{"formula": "NaLiGa2S4", "sg": "I-4", "xc": "PET-OMAD-S (machine-learned potential)", "remark": "without LO-TO splitting", "highest Γ-point phonon frequency [cm-1]": 357}
{"formula": "BaCuZn3", "sg": "I4mm", "case": "on the lattice of BaPtZn3", "xc": "vdW-DF", "electronic DOS in a window of about ±0.2 eV centered on the Fermi energy [states/eV per atom]": 0.603}